Calculations on silicon in an interstitial position (Si_{i}) in zinc-blende BP (No. 216) (uncharged) with PBEsol (remark: from a small supercell, whose images affect the defect strongly) yield a 2nd shortest Si-P interatomic distance around Si of 2.33 Å, a k_stretch(Si–P) for the 2nd closest P atom to Si of 6.9 eV/Å², an interatomic distance r(Si–P) to the 3rd through 4th closest P atoms of 2.45 Å and a Si–P bond-stretching force constant k (3rd–4th closest P atoms) of 3.1 eV/Å².

Calculations on an O atom (bonded to 1 In, 1 Ga and 2 Zn; 3.31 Å from the defect) at an O vacancy holding two H (charge 0; as two H on metals; the missing O was bonded to 3 In and 1 Ga; nearest metals Ga at 1.9 Å, In at 2.3 Å, In at 2.4 Å, In at 2.8 Å and In at 3.6 Å) in amorphous InGaZnO4 of low density (5.53 g/cm³) with LAK on r²SCAN geometries (remark: such values missed their lab check; a learned potential made the glass; includes a lasting rearrangement of the glass) yield a ¹⁷O quadrupolar coupling constant C_Q of 3.30 MHz.

Calculations on the reaction Si-Si + H2O → Si-OH + H-Si of one molecule with one Si-Si bond in a-SiO_x with x = 1.75 (simulation cell: Si40O70) (lowest located in a site search for this bond type) with r²SCAN+rVV10 (remark: barely checked against measurements; the glass is a bond-switching model; probably about 0.2 eV too low, to judge by coupled cluster on molecules) yield a reaction barrier measured from the free molecule and the empty glass of 1.52 eV.

Calculations on wurtzite GaN with Ca on 6.25% of the cation sites and compensating vacancies on 2.08% of the N sites (stress-free, one quasi-random Ga45Ca3N47 cell, single domain) with PBEsol (remark: the same calculation in r2SCAN+rVV10 missed its lab check) yield a piezo coefficient d33 of 4.4 pm/V, a piezo coefficient d31 of -2.0 pm/V, a piezo coefficient d15 of -3.8 pm/V and a clamped-film piezoelectric coefficient d33,f along c of 3.28 pm/V.

With HSE06-D3(BJ)//r²SCAN+rVV10, we obtain for the reaction O-H* + SiH3Cl → O-SiH3* + HCl on amorphous Al2O3 with 7.2×10¹⁴ OH/cm² (simulation cell cross-section 1.11 nm²) (remark: r2SCAN+rVV10 missed its lab check on barriers; a higher saddle may lie on the way; one patch of a glass that a learned potential made; other bonds change too; the saddle may be that of another motion; the slab has a lower form) a saddle-point energy relative to the isolated reactants of -0.46 eV.

With scalar-relativistic PBE0, we obtain for an isolated pair of neutral Ti and Pd atoms (lowest electronic state found, relative to the separate atoms) (remark: not checked against measurements) an interaction energy at a separation of 2 Å of -1.895 eV.

Calculations on an isolated pair of neutral Rh and Tl atoms (lowest electronic state found, positive if the Tl end is positive) with scalar-relativistic r²SCAN yield a μ(R = 0.4 Å) of 0.08 D, a μ(R = 0.45 Å) of -2.94 D, a μ(R = 0.5 Å) of -6.04 D, a μ(R = 0.6 Å) of 2.45 D, a μ(R = 0.7 Å) of 1.81 D and a μ(R = 0.8 Å) of 1.71 D.

Calculations on CH3NH(a) → CH3(a) + NH(a) on the copper (111) surface with rev-vdW-DF2 (remark: not checked against measurements) yield a reaction energy for separately adsorbed reactants and products of 0.48 eV.

With ωB97X-D3(BJ), we obtain for gaseous RhH(CH3)Cl(PF3) a net dipole moment of 3.69 D.

Calculations on a Zn atom (neighbours O at 1.91, 1.96, 2.11 and 2.13 Å; H at 1.68 Å; nearest metal Ga at 2.89 Å; 1.68 Å from the defect) at interstitial H (charge 0; as H on metal; nearest metals Zn at 1.7 Å, Ga at 2.0 Å, In at 2.9 Å, In at 3.0 Å and Ga at 3.2 Å) in amorphous phase of In-Ga-Zn-O with 2:1:2 cation stoichiometry with r²SCAN (remark: a learned potential made the glass; the structure isn't a minimum in HSE06; the isotropic part lacks core polarization; this form is never the stable one in HSE06) yield an a_iso(⁶⁷Zn) of -11.1 MHz, a principal value of A(⁶⁷Zn) with the smallest magnitude of 10.1 MHz, an intermediate-magnitude principal component of the zinc-67 hyperfine interaction of -14.3 MHz and a largest-magnitude principal value of the ⁶⁷Zn hyperfine tensor of -29.0 MHz.

With r²SCAN, we obtain for an In atom (bonded to 6 O; 2.61 Å from the defect) at interstitial H (charge -1; as a hydroxyl; nearest metals Ga at 2.6 Å, In at 2.6 Å, In at 2.6 Å, In at 2.7 Å and In at 3.2 Å) in amorphous In-Ga mixed oxide with a molar In-to-Ga ratio of 1:1 (remark: not checked against measurements; a learned potential made the glass; it may ionize in a larger cell; metals trap two of the electrons, and in HSE06 such forms are almost never as stable as charge +1; without the cell's charged background, about 0.2 eV higher per unit of positive charge; with the core hole its sign may differ) a ΔEB(In 1s, initial state) with respect to the pristine-film In average of 0.07 eV and an In 1s binding energy shift in the initial-state approximation, relative to the same atom without the defect of -0.10 eV.

With r²SCAN+rVV10, we obtain for SrHfO3 in the ilmenite (FeTiO3-type) structure (unstressed R-3 structure) (remark: not checked against measurements; the ilmenite-type cell's phonons weren't tested) a length of the shortest cell axis of 5.634 Å, an intermediate unit-cell length of 5.634 Å, a largest unit cell length of 15.973 Å, a formula unit volume Vfu of 73.19 Å^3 and a largest atomic shift from an ideal position of 0.11 Å.

With ωB97M(2)//PBE0-D3(BJ), we obtain for the gas-phase reaction [NbCl5]2 → 2 NbCl5 (remark: not checked against measurements) a ΔH_diss at 298 K of 68.3 kJ mol⁻¹.

With optB88-vdW//rev-vdW-DF2, we obtain for loss of one H atom from adsorbed CH2NH to the surface, forming CHNH* and H*, on Si-terminated Mo3Si(110) (remark: the same calculation in rev-vdW-DF2 missed its lab check) an activation energy from the adsorbed reactant of 0.86 eV and a TS energy vs. gas-phase reactant of -0.79 eV.

With rev-vdW-DF2, we obtain for the reaction HCOOH* + I* → HCOO* + HI* on Mo(321) a transition-state O–H bond length for the bond being broken of 1.73 Å, a H–I distance in the transition state, forming bond of 1.70 Å, an abs(ν_imag) at the TS, rigid slab of 34 cm-1, a q_Bader(ads) at the TS of -0.68 e and an E_ZPE(TS) − E_ZPE(IS) of -0.12 eV.

With r²SCAN+rVV10, we obtain for a surface O atom (bonded to 4 In; 2.2 Å below the surface's top heavy atom; one of 3 alike) of fluorinated bixbyite In2O3(111), with 3.4 bridging F per nm² a smallest bond length d(O–In) of 2.07 Å and a d_max(O–In) of 2.34 Å.